According to r²SCAN+rVV10, the band of the O-H stretch of hydrogen-bonded OH bonded to Si (the lower in wavenumber of 2 such; one mode per cell) at the reacting site after the step O-Ru(EtCp)* + N2H4 → O-Ru(NHNH2)* + EtCpH (earlier: Ru(EtCp)(dmpd) binds at O-H and loses dmpd as Hdmpd; dmpd = 2,4-dimethylpentadienyl) on hydroxylated α-cristobalite SiO2(101) (single silanols, 4.9 OH/nm²) (A_cell = 1.6 nm²) (remark: such values missed their lab check in r2SCAN+rVV10; the product may have lower forms) has a harmonic wavenumber of 2637 cm-1 and a harmonic wavenumber with D in place of H of 1942 cm-1.
At the DFT (r2SCAN) level, a substitutional Ce impurity at the Li site (Ce_Li) in ferroelectric LiTaO3 shows a distance from the Ce atom to its nearest neighbour, O (charge +3) of 2.15 Å, a displacement of the Ce atom from the lattice site (charge +3) of 0.45 Å, a distance from the Ce atom to its nearest neighbour, O (charge +2) of 2.23 Å, a displacement of the Ce atom from the lattice site (charge +2) of 0.52 Å, a distance from the Ce atom to its nearest neighbour, O (charge +1) of 2.23 Å and a displacement of the Ce atom from the lattice site (charge +1) of 0.62 Å.
At the hybrid DFT (HSE06) level, the vacancy-Mg pair (V_N–Mg_B) in hexagonal BN (at the measured lattice, charge +1, spin 1/2, about Cs symmetry, nucleus: B with 3 N at 1.42 to 1.44 Å, 1.42 Å from the atom with the most spin, mean of 2 alike) (remark: in a test radical the isotropic part was over 25% off the all-electron value) shows an isotropic ¹¹B hyperfine coupling a of -11.3 MHz and an axial ¹¹B hyperfine coupling b (A∥ = a + 2b) of 2.50 MHz.
At the ωB97M-V/SMD//B3LYP-D4 level, HF etching of the Sn-O bond of the Sn(OH)3-OGa(OH)2(H2O) cluster (model of an In, Ga, Zn or Sn oxide, e.g. IGZO or ITO) in water (1 M etchant, 3 more waters treated explicitly, bond from the metal to the incoming group forms first) (remark: this method missed its lab check; includes the metal's uptake of water; the metal may hold too few waters; forms with a further bridge, which can be much lower, were left out) shows an electronic energy of the reactant complex relative to the separated reactants of -155.6 kJ/mol, an electronic energy of the first transition state relative to the separated reactants (Sn-F forms and H transfer) of -112.1 kJ/mol and an electronic energy of the second transition state relative to the separated reactants (Sn-O breaks and H transfer) of -126.6 kJ/mol.
According to r²SCAN+rVV10//rev-vdW-DF2, the reaction CHC(O)CCHO* + O* → CC(O)CCHO* + OH* on the Ir(100) surface (remark: not checked against measurements) has a reaction energy (each species adsorbed separately) of 0.20 eV.
At the PBEsol on r²SCAN geometries level, a Pt interstitial defect (Pt_i) in Mo3Si (Pm-3n, #223) (remark: not checked against measurements; a lower, disordered structure isn't counted) shows a solution energy (against bulk Pt) of 5.76 eV.
At the DFT (r2SCAN) level, P on In's site next to P on In's site in zinc-blende InP (F-43m) (charge +2, Cs symmetry, local vibrational mode: the 5th highest of 12 found about its light atoms) (remark: the defect has a further local mode, which wasn't calculated; further local modes may be missing; may depend on the cell's size and k-points) shows a share of the mode's kinetic energy (on a P 2.28 Å from the defect's P, the lower in share of 2 such) of 0.04 and an angle of the motion from a ⟨110⟩ direction (for the defect's P with the longer distance to its nearest P) of 0 degrees.
According to LAK on r²SCAN geometries, a Zn atom (bonded to 4 O at 1.95 to 2.00 Å) in a-GaZnO (Ga:Zn = 5:1) (undefected host, quenched structure no. 8) (remark: such values missed their lab check; a learned potential made the glass) has a quadrupole coupling C_Q of ⁶⁷Zn of 13.9 MHz.
At the ωB97M-V/SMD//B3LYP-D4 level, the aqueous first transition state for cleaving the Si-O bond of Si(OSiH3)(OH)2-OSiH3 (a SiO2 cluster) by acid hydrolysis involving H3O⁺ (2 further explicit waters, etchant at 1 mol/L, associative path; at this point: Si-O forms and H transfer) shows a Si-O Wiberg bond order (bond to the leaving group) of 0.51, an intrinsic atomic orbital charge on the central Si of 1.89 e, an intrinsic atomic orbital charge on the leaving O of -0.92 e and a Si-O Wiberg bond order (forming bond) of 0.28.
According to PBEsol + Landauer transport, Co on the Si site at the Σ9 (221)[1-10] symmetric tilt GB in CaF₂-type CoSi2 (solute coverage of 2.36 nm⁻²) (remark: the same calculation in r2SCAN missed its lab check on pure metals' clean boundaries; a lower, rearranged form isn't counted; what a magnetic solute adds depends strongly on the functional; the functionals differ on the solute's moment; may not be converged; its magnetic state is unsure) has a specific resistance added to the clean boundary's of 0.81 fΩ m², a specific resistance of 2.71 fΩ m², a mean electron reflection probability of 68.9 % and a Landauer conductance per area of 0.2547 ×10¹⁵ S/m².
According to PBEsol on r²SCAN geometries, a Cd interstitial defect (Cd_i) in TiC (Fm-3m, #225) (remark: not checked against measurements; it pushes an atom of C off its site) has a solution energy (against bulk Cd) of 8.03 eV.
According to DFT (r2SCAN), Al on Sc's site next to F on O's site in cubic Sc2O3 (Ia-3) (charge -1, on the Sc site with 6 O at 2.12 Å) (remark: such values missed their lab check) has an initial-state O 1s binding-energy shift from the perfect crystal (one atom 3.4 Å from the defect's centre, the higher in value of 2 sorts there) of -0.09 eV, an initial-state O 1s binding-energy shift from the perfect crystal (one atom 3.6 Å from the defect's centre) of -0.06 eV, an initial-state O 1s binding-energy shift from the perfect crystal (one atom 4.6 Å from the defect's centre) of -0.35 eV and an initial-state O 1s binding-energy shift from the perfect crystal (one atom 4.8 Å from the defect's centre) of -0.34 eV.
At the DFT (r2SCAN) level, an O atom (bonded to 3 In and 1 Ga; 2.87 Å from the defect) at an O vacancy holding one H (charge +1; as H on metal; the missing O was bonded to 1 In and 2 Ga; nearest metals Ga at 1.6 Å, In at 2.2 Å, Ga at 2.8 Å, In at 3.4 Å and Ga at 3.6 Å) in amorphous In-Ga oxide (In:Ga = 1:1) (remark: such values missed their lab check; a learned potential made the glass; includes a lasting rearrangement of the glass) shows a quadrupole coupling C_Q of ¹⁷O of -2.99 MHz and a field-gradient asymmetry η of 0.85.
At the r²SCAN+rVV10 level, the reaction O-AlBr2* + H2O → O-AlBr(OH)* + HBr (co-reactant's ligand exchange; following O-H* + AlBr3 → O-AlBr2* + HBr; the grafted Al is bonded to one O and two OH of the surface) on hydroxyl-covered α-Al2O3(0001) surface bearing 15.3 bridging OH groups nm⁻² (lateral cell area of 1.37 nm²) (remark: the saddle may be that of another motion) shows a zero-point correction to the activation barrier (from the adsorbed state) of -0.11 eV and a zero-point correction to the transition-state energy (relative to the separated reactants) of -0.02 eV.
At the RPBE on r²SCAN geometries level, Au diffusion by exchange with a vacancy in PtAl2 (Fm-3m, #225) (Al sublattice, paired with V_Al, rich limits at the elemental references or the onset of spontaneous vacancy formation, other compounds not considered) (remark: the same calculation in r2SCAN missed its lab check; an upper bound; diffusion in real samples may be far faster) shows an activation energy of diffusion with equilibrium vacancies (Pt-rich) of 1.57 eV and an activation energy of diffusion with equilibrium vacancies (Al-rich) of 2.89 eV.
At the DFT (r2SCAN) level, decohesion at a (0001) layer of copper atoms substituting for ruthenium in Ru (P63/mmc, #194) (copper sheet concentration 15.79/nm², equivalent to 1 in each primitive planar cell, neutral supercell, split at an interlayer distance of 2.13 Å) shows a rigid separation energy (at a rigid opening of 2.2 Å) of 3.484 J/m² and a rigid separation energy (rigidly separated, far apart) of 3.870 J/m².
According to rev-vdW-DF2, an ordered monolayer of the alkyne C6H10 (C-H* + R-C≡CH → C-CH=CHR*, R = butyl) on diamond(111) fully terminated by H, one H per top-layer C atom (coverage 3.65 molecules nm⁻², 1 per surface cell) (remark: this kind of calculation missed its lab check; such tilts were far too large) has a tilt of the tails from the surface normal of 55 degrees.
At the r²SCAN+rVV10 level, the reaction O-H* + InEt2(hmds) → O-InEt2* + SiMe3(NHSiMe3) (first ligand exchange; hmds = bis(trimethylsilyl)amido) on hydroxylated In2O3 (bixbyite) (111), 3.4 bridging OH/nm^2 (lateral cell area of 1.78 nm²) (remark: not checked against measurements) shows an adsorption energy before reaction (negative if bound) of -1.95 eV, a reaction energy (from the separated reactants to the separated products) of -0.06 eV, a reaction energy (from the separated reactants to the separated products, at the best site found) of -1.42 eV, a reaction energy (from the separated reactants to the adsorbed products, before desorption) of -1.85 eV and a desorption energy of the gaseous product of 1.79 eV.
According to HISS, an N vacancy with added O near the interface of Si3N4 on the polar faces of Al0.25Ga0.75N (interface 1, a-Si3N4 on the metal face of Al0.25Ga0.75N(0001), 1.2 Å into the Si3N4) (remark: one site in one model; shallow levels aren't counted) has a stable charge across the gap of Al0.25Ga0.75N of 1 e.
At the RPBE on r²SCAN geometries level, a substitutional Ag impurity at the Al site (Ag_Al) in Ni2Al3 (P-3m1, #164) (lowest of the nonequivalent sites, elemental-reference or zero-vacancy-energy bounds for the rich limits, equilibrium with other compounds disregarded) (remark: not checked against measurements) shows a solution energy (Ni-rich, Ag from bulk Ag) of 0.62 eV and a solution energy (Al-rich, Ag from bulk Ag) of 1.61 eV.
According to harmonic transition-state theory on rev-vdW-DF2, the reaction of adsorbed Al(CH3)2Cl with adsorbed CuI to form adsorbed Al(CH3)2ClI and an adsorbed copper atom on Al/Cu-terminated θ-CuAl2(101) (remark: this method missed its lab check on barriers; only an estimate, as no saddle converged; further bonds break past the saddle) has a log10 of the forward rate constant in s⁻¹ (200 °C, per site at unit coverages) of 6.4, a log10 of the forward rate constant in s⁻¹ (300 °C, per site at unit coverages) of 7.3, a log10 of the forward rate constant in s⁻¹ (400 °C, per site at unit coverages) of 8.0 and a log10 of the backward rate constant in s⁻¹ (300 °C, per site at unit coverages) of 11.1.
According to HSE06 on r²SCAN geometries, an In atom (with a share of the trapped electrons; neighbours O at 2.04, 2.23, 2.25, 2.37 and 2.39 Å; nearest metal In at 2.87 Å; 1.96 Å from the defect) at an O vacancy (charge 0; the missing O was bonded to 3 In and 1 Ga; nearest metals In at 1.8 Å, In at 2.0 Å, Ga at 2.1 Å, In at 2.7 Å and Ga at 3.7 Å) in amorphous In-Ga oxide (In:Ga = 3:1) (remark: such values missed their lab check, which had only other elements; a learned potential made the glass; it may ionize in a larger cell) has a quadrupole coupling C_Q of ¹¹⁵In of -299 MHz and a field-gradient asymmetry η of 0.54.
According to hybrid DFT (HSE06), N on Si's site with added H near the interface of SiO2 on Si(001) (model 3) (0.8 Å into the amorphous SiO2 from interface 1) (remark: one site in one model; the passivant doesn't stay bonded at the defect; its rebonding leaves an atom further out short of a bond; its depth differs with its charge) has a net spin moment (charge state -2) of 0.00 μB.
At the RPBE level, supported Zn_2 cluster on bare β-phase Mo2N(001) (lowest-lying isomer found, unreacted with the support) (remark: the same calculation in r2SCAN+rVV10 missed its lab check) shows a binding energy per atom against isolated adatoms (positive if bound) of -0.19 eV, an energy to detach one atom as an isolated adatom of -0.38 eV, an energy per atom relative to the bulk metal of 0.10 eV and a binding energy per atom against free atoms (positive if bound) of 0.64 eV.
According to HSE06 ΔSCF on r²SCAN+rVV10 geometries, a surface N atom (bonded to 3 Si, and to Al of the adsorbate; level with the adsorbate-free surface's top heavy atom) beside reacted AlCl3 (split into AlCl (on N) and 2 × Cl (on Si)) on bare (10-10) face of beta-Si3N4 (adsorbate coverage of 0.76 per nm²) (remark: its lab check passed, but had no case like this; other products may be lower) has a core-level N 1s binding energy (from the vacuum level of the adsorbate-free surface, calibrated to one measured line) of 404.42 eV and a core-level N 1s binding-energy shift (relative to the substrate's own line) of 0.83 eV.
According to optB88-vdW//rev-vdW-DF2, the reaction TiCpCl* → TiCl* + (Cp)* on Si/Ti-terminated C54-TiSi2(131) (axes a < b < c) (remark: the same calculation in rev-vdW-DF2 missed its lab check; the saddle has no imaginary mode on a rigid slab; the surface itself rearranges; DFT didn't follow the whole path) has an activation barrier from the adsorbed reactant of 1.27 eV.
According to optB88-vdW//rev-vdW-DF2, the splitting of CH3N(CH3)CH2CH* into N(CH3)2* and CH2CH* on the (010) face of NiSi terminated by nickel and silicon (b the shortest axis, c the longest) (remark: the same calculation in rev-vdW-DF2 missed its lab check) has an activation barrier from the adsorbed reactant of 0.85 eV.
At the LAK on r²SCAN geometries level, an O atom (bonded to 3 In and 1 Zn; 2.80 Å from the defect) at an O vacancy with two H 4.1 and 4.2 Å away (charge 0; as two H on metals; the missing O was bonded to 4 In; the metals nearest to the vacant site are In at 2.3 Å, In at 2.6 Å, In at 2.6 Å, In at 2.8 Å and Zn at 3.0 Å) in amorphous In-Zn oxide (In:Zn = 1:2) (remark: such values missed their lab check; a learned potential made the glass) shows a quadrupole coupling C_Q of ¹⁷O of 2.23 MHz.
At the r²SCAN with HSE06 band edges level, Si on Ba's site in rhombohedral BaTiO3 (R3m) (in the growth that favours it most, with chemical potentials relative to the elements of -0.4 eV for Si and -2.17 eV for Ba) (remark: not checked against measurements) shows a formation energy with Fermi level at valence band top (charge +2) of -3.04 eV, a formation energy with Fermi level at valence band top (charge +1) of 0.14 eV, a formation energy with Fermi level at valence band top (charge 0) of 3.23 eV and a formation energy with Fermi level in mid gap of 0.92 eV.
According to r²SCAN+rVV10, an N atom (in H3N2; bonded to H and N, and to Pd of the surface) of the adsorbed product of the step N2H4 → NHNH2* + H* (N2H4 dissociates at a bond to H) on clean Pd(111) (adsorbate coverage of 0.95 per nm²) (remark: the product may have lower forms) has a bond length N-H of 1.03 Å, a bond length N-N of 1.41 Å, a bond length N-Pd (to the surface) of 2.03 Å and a height above the adsorbate-free surface's top heavy atom of 2.0 Å.
According to RPBE on r²SCAN+rVV10 geometries, a zero-bias MIM junction of FE ZrO2(001) (Pca2_1) with W(110) on both sides (8 cation planes thick, bcc W strained to fit the film, abrupt single-domain model, polarization counted from cubic fluorite, with 1/2 O added for each outermost cation at its top interface, polarized away from the top interface) (remark: not checked against measurements; includes any change in the interface's reconstruction) has an energy change from the stoichiometric interface (relative to O2 at 0 K, uncorrected) of -3.43 eV per O added.
According to r²SCAN ΔSCF on r²SCAN+rVV10 geometries, a C atom (in C2H6GaO; bonded to 3 H and Ga) of the adsorbed product of the step O-GaMe2* + N2O → O-GaMe(OMe)* + N2 (earlier: GaMe3 binds at O-H and loses Me as CH4) on hydroxylated β-Ga2O3(010) at a terminal OH coverage of 5.8 nm⁻² and a bridging OH coverage of 5.8 nm⁻² (adsorbate coverage of 0.73 per nm²) (remark: its lab check passed, but had no case like this; the product may have lower forms) has a core-level C 1s binding energy (from the vacuum level of the adsorbate-free surface, calibrated to one measured line) of 289.68 eV.